DFT results

Formula; Case; Functional; Remark; Second-order elastic constant C44 [GPa]; Second-order elastic constant C55 [GPa]; Second-order elastic constant C66 [GPa]
Dy-doped polar orthorhombic HfO2 (Pca2₁) with Dy on 6.25% of cation sites and charge-compensating vacancies on 1.56% of O sites; unstressed, one Hf30Dy2O63 special quasi-random structure, single-domain, long axis labelled 1, positive 3 along the polarization relative to the fluorite parent phase; r2SCAN; not checked against measurements; 90; 80; 120
polar orthorhombic (Pca21) ZrO2 with Gd on 12.5% of the cation sites, Ge on 6.25% of the cation sites and compensating vacancies on 3.12% of the O sites; stress-free, one quasi-random Zr26Gd4Ge2O62 cell, single domain, axis 1 the long one and 3 along the polarization as counted from fluorite; HSE06; "not checked against measurements; the polar phase is strongly distorted"; 59; 55; 82